Simulation summary

(2,4-dimethylpentadienyl)(ethylcyclopentadienyl)ruthenium adsorbed on amorphous HfO2 with 6.7 OH per nm², coverage 0.84 per nm², intact; r2SCAN+rVV10 (remark: one small patch, and a learned potential made the glass); shortest nonbonded distance from adsorbate H to surface Hf: 2.79 Å; largest change in Ru-C bond length on adsorption: 0.026 Å